Simulation summary

- Ag2BaMnO8V2 (P-3, trigonal): r2SCAN+U depth of the opposite-spin VBM below the overall VBM 0.69 eV, fully spin-polarised energy range at the bottom of the conduction band 0.06 eV
- Lu3TaO7 (Cmcm): DFT-r2SCAN number of electrons in occupied 5d states per Lu atom 1.1, DOS-weighted average of E − E_VBM over occupied Lu 5d states -2.87 eV, number of electrons in occupied 4f states per Lu atom 14, DOS-weighted average of E − E_VBM over occupied Lu 4f states -2.15 eV, number of electrons in occupied 5d states per Ta atom 2.3, DOS-weighted average of E − E_VBM over occupied Ta 5d states -4.37 eV
- FeS2O6 (iron(II) dithionate) (P-1, triclinic): r2SCAN+U ⟨q_Bader⟩(Fe) 1.60 e, ⟨q_Bader⟩(S) 3.28 e, ⟨q_Bader⟩(O) -1.36 e
- ordered Cs0.5K0.5InI4 (R-3, rhombohedral): r2SCAN shifted to the HSE06 gap + spin-orbit coupling n⊥c (λ = 589 nm) 2.05, refractive index for 589 nm light polarised parallel to the c-axis 2.02
- NiSi2Zr (Cmcm, orthorhombic): DFT-r2SCAN shear elastic modulus 79.8 GPa, Young's modulus of elasticity 207 GPa, Poisson's ratio 0.30, D_calc 5.89 g/cm^3, inverse volume compressibility 169 GPa, universal anisotropy index A^U 0.18
- Mg2Au4Al3 (Cmce): DFT-r2SCAN formation energy from the elements -0.5 eV/atom
- Ba2O6SeSr (Fm-3m, cubic): DFT-r2SCAN Vzz at the Ba nucleus 0.00 ×10²¹ V/m², Vzz at the Sr nucleus 0.00 ×10²¹ V/m², Vzz at the Se nucleus 0.00 ×10²¹ V/m², Vzz at the O nucleus 13.6 ×10²¹ V/m², asymmetry parameter of the electric field gradient at O 0.00, unsigned quadrupole coupling constant (QCC) of O 8.41 MHz
- ScHf3Al8 (R3m): DFT-r2SCAN plasma frequency 2.50 eV, root-mean-square Fermi velocity 3.39 ×10⁵ m/s, resistivity–mean free path product (ρλ) 28.7 ×10⁻¹⁶ Ω m², lowest free-carrier plasma energy 2.47 eV, largest principal plasma frequency 2.55 eV, ρλ product along the best axis 28.2 ×10⁻¹⁶ Ω m²
- In2Rh3Ti2 (R-3m, rhombohedral): DFT-r2SCAN (remark: metallic, and in good metals electrons carry most of the heat) K/G 2.39, longitudinal elastic wave velocity (vl) 5.12 km/s, transverse speed of sound 2.65 km/s, Debye sound velocity vD 2.97 km/s, Debye temperature TD 343 K, minimum lattice thermal conductivity 0.87 W m-1 K-1
- Hg3PaSe2F6 (C2/m): r2SCAN+rVV10 density-of-states mass md* for holes 8.1 mₑ, effective DOS Nv (T = 300 K) 5.8e+20 cm⁻³, spacing between the uppermost valence band and the next one of like spin 1.42 eV
- AmCrF6Li (P21/c, monoclinic): DFT-HSE06 theoretical lowest direct bandgap 0.46 eV
- LaZrTaN3 (P21/m): DFT-r2SCAN average QTAIM atomic volume of La 17.8 Å3, average QTAIM atomic volume of Zr 12.0 Å3, average QTAIM atomic volume of Ta 12.9 Å3, average QTAIM atomic volume of N 12.4 Å3
- TbB4 (terbium tetraboride) (P4/mbm, tetragonal): DFT-r2SCAN reflectivity (450 nm) 33 %, reflectivity (550 nm) 33 %, reflectivity (633 nm) 40 %, reflectivity (650 nm) 41 %
- Cu2Se2Sr (Pnma, orthorhombic): DFT-HSE06 theoretical lowest direct bandgap 1.51 eV, theoretical Eg (with SOC) 1.50 eV
- Ba2NaTe4Y (P2/m, monoclinic): r2SCAN+rVV10 energy separation between the two highest valence bands 0.00 eV
- BiNbPd6 (P4/mmm, tetragonal): DFT-r2SCAN Fermi-level density of states g(EF) in the presence of SOC 0.55 per eV per atom
- Ce2La2O5Se2 (I4/mmm, tetragonal): r2SCAN shifted to the HSE06 gap refractive index extrapolated to infinite wavelength 2.44, electronic part of the relative permittivity (εel) 5.97, n(589 nm) 2.93, Δn(λ → ∞) 0.247, birefringence value (Δn) at λ = 589 nm 0.758, direct absorption edge (α = 1 μm⁻¹) 1.80 eV
- CaO12P3TiV (Cc, monoclinic): r2SCAN+U hole effective mass at 5° from the normal to the bc plane 5.6 mₑ, hole effective mass along the b axis 16 mₑ, effective mass of holes at 5° to the c-axis 30 mₑ
- InSn3Sr2 (Cm, monoclinic): DFT-r2SCAN average QTAIM atomic volume of Sr 21.6 Å3, average QTAIM atomic volume of In 32.4 Å3, average QTAIM atomic volume of Sn 36.8 Å3
- Ge3La2PRh4 (P-4m2, tetragonal): DFT-r2SCAN ⟨q_Bader⟩(La) 1.61 e, ⟨q_Bader⟩(Rh) -0.70 e, ⟨q_Bader⟩(Ge) 0.02 e, ⟨q_Bader⟩(P) -0.48 e
- Ta2Ir2GaSb (I-42d): DFT-r2SCAN DOS effective mass md* of the conduction band 0.42 mₑ, electron effective density of states (Nc) at room temperature 6.9e+18 cm⁻³, splitting between the lowest and second-lowest conduction bands 0.00 eV, mh 0.69 mₑ, density-of-states mass md* for holes 1.2 mₑ, effective DOS Nv (T = 300 K) 3.2e+19 cm⁻³
- CrRh12Zn3 (P4/mmm, tetragonal): DFT-r2SCAN number of electrons in occupied 3d states per Cr atom 4.9, EF-referenced center of mass of the occupied Cr 3d partial DOS -2.38 eV, number of electrons in occupied 4d states per Rh atom 8.3, EF-referenced center of mass of the occupied Rh 4d partial DOS -2.69 eV, number of electrons in occupied 3d states per Zn atom 10, EF-referenced center of mass of the occupied Zn 3d partial DOS -7.10 eV
- In4Ti2Y (I4/mmm, tetragonal): DFT-r2SCAN plasma frequency 2.55 eV, root-mean-square Fermi velocity 3.23 ×10⁵ m/s, resistivity–mean free path product (ρλ) 26.0 ×10⁻¹⁶ Ω m², lowest free-carrier plasma energy 2.45 eV, largest principal plasma frequency 2.74 eV, ρλ product along the best axis 23.2 ×10⁻¹⁶ Ω m²
- IrPd3Pt4 (I4/mmm, tetragonal): DFT-r2SCAN volume per atom 15 Å3/atom
- pyrite-type rhodium disulfide: DFT-r2SCAN average QTAIM atomic volume of Rh 14.6 Å3, average QTAIM atomic volume of S 16.3 Å3
- Ca2V2O7 (calcium pyrovanadate) (P-1, triclinic): DFT-r2SCAN mn* at 16° to the bc-plane normal 49 mₑ
- Ac2CeK3Se6 (C2/m, monoclinic): r2SCAN+rVV10 depth of the opposite-spin VBM below the overall VBM 1.52 eV, fully spin-polarised energy range at the bottom of the conduction band 0.18 eV
- Ga3La2PtZn4 (P-4m2, tetragonal): DFT-r2SCAN formation energy from the elements -0.6 eV/atom
- Au3La6N (P21/c, monoclinic): DFT-r2SCAN shortest La–N bond length 2.53 Å, shortest La–Au bond length 3.03 Å
- As2NbV (Pnma, orthorhombic): DFT-r2SCAN largest local spin moment inside an integration sphere 1.35 μ_B, relative energy of the lowest-lying non-altermagnetic spin structure (lowest altermagnet taken as zero) -137 meV per magnetic atom
- C30H30HgN4 (P-1, triclinic): r2SCAN+rVV10 ⟨q_Bader⟩(N) -1.29 e, ⟨q_Bader⟩(H) 0.04 e, ⟨q_Bader⟩(Hg) 0.60 e, ⟨q_Bader⟩(C) 0.12 e
- AgBiVO5 (P-1): DFT-r2SCAN band gap pressure coefficient -5.1 meV/GPa, theoretical band-gap deformation potential dE_g/d ln V 0.29 eV, theoretical direct-gap volume deformation potential aV 0.33 eV, log-log slope of magnetic moment versus volume 0.23, inverse volume compressibility 56.5 GPa